DFT results

Q: What does HSE06 give for the point defect Al_i in GeSi3 (space group P-4m2) (an ordered alloy)?
A: The Al–Si nearest-neighbour bond length for charge +1 is 2.48 Å.